Computed values

When the C_Si–Cl_C complex in 4H-carborundum [P63mc] (4H polytype, charge +2, spin 1/2, on the hexagonal site of Si and the quasi-cubic site of C, about Cs symmetry, nucleus: Si with 4 C at 1.88 to 1.94 Å, 3.06 Å from the atom with the most spin, mean of 2 alike) is calculated with r²SCAN on HSE06 geometries (remark: the isotropic part lacks core polarization), the isotropic HFCC of ²⁹Si is -32.6 MHz and the b(²⁹Si) (A∥ = a + 2b) is -1.96 MHz.
When the Ge_Si–Mg_Si complex in quartz (silicon(IV) oxide) [P3221] (charge -1, spin 1/2, about C1 symmetry, nucleus: Si with 4 O at 1.61 to 1.62 Å, 5.78 Å from the atom with the most spin) is calculated with PBEsol on HSE06 geometries (remark: HSE06, which gave the structure, may spread the hole too far; the isotropic part lacks core polarization), the isotropic HFCC of ²⁹Si is 1.25 MHz and the b(²⁹Si) (A∥ = a + 2b) is -0.25 MHz.
We ran HSE on Rh_i in β-trisilicon tetranitride (charge 0, spin 1/2, about C1 symmetry, nucleus: Si with 4 N at 1.73 to 1.75 Å, 3.18 Å from the atom with the most spin) (remark: the isotropic part lacks core polarization) and found that its isotropic HFCC of ²⁹Si is 2.01 MHz and its b(²⁹Si) (A∥ = a + 2b) is -0.42 MHz.
We ran HSE on the Au_Si–Sb_Si complex in elemental silicon-I (charge +1, spin 1/2, about Cs symmetry, nucleus: Si with 3 Si at 2.31 to 2.40 Å and 1 Au at 2.41 Å, 4.02 Å from the atom with the most spin, mean of 2 alike) (remark: the ground state is unsure; the isotropic part lacks core polarization) and found that its isotropic HFCC of ²⁹Si is -10.5 MHz and its b(²⁹Si) (A∥ = a + 2b) is -6.65 MHz.
When the O_P–Si_Ga complex in cubic gallium monophosphide (charge -1, spin 1/2, about C1 symmetry, nucleus: Si with 1 O at 1.60 Å and 3 P at 2.26 to 2.36 Å, part of the defect, 3.74 Å from the atom with the most spin) is calculated with r²SCAN on HSE06 geometries (remark: this charge is never the stable one; rough, as it's sensitive to the k-mesh; the isotropic part lacks core polarization), the isotropic HFCC of ²⁹Si is -6.88 MHz and the b(²⁹Si) (A∥ = a + 2b) is -0.21 MHz.
We ran HSE on the Si_Zr–Si_Zr complex in monoclinic zirconium(IV) oxide (charge +1, spin 1/2, about C1 symmetry, nucleus: Si with 6 O at 1.77 to 1.90 Å, part of the defect, 5.01 Å from the atom with the most spin) (remark: the isotropic part lacks core polarization) and found that its isotropic HFCC of ²⁹Si is -0.21 MHz and its b(²⁹Si) (A∥ = a + 2b) is -0.23 MHz.
We ran DD-PBE0 on HSE06 geometries on Zn_Si in zincblende Si0.5Ge0.5 (an ordered alloy, charge -1, spin 1/2, about Cs symmetry, nucleus: Si with 4 Ge at 2.40 Å, 6.02 Å from the atom with the most spin, mean of 2 alike) (remark: probably depends on the cell's size; the isotropic part lacks core polarization) and found that its isotropic HFCC of ²⁹Si is -3.50 MHz and its b(²⁹Si) (A∥ = a + 2b) is -1.72 MHz.
We ran HSE on B on Si's site next to F on O's site in HfSiO4 [I41/amd] (charge -1, spin 1/2, about Cs symmetry, nucleus: Si with 4 O at 1.65 to 1.70 Å, 2.55 Å from the atom with the most spin) (remark: this charge is never the stable one; the isotropic part lacks core polarization) and found that its isotropic HFCC of ²⁹Si is -125 MHz and its b(²⁹Si) (A∥ = a + 2b) is -16.1 MHz.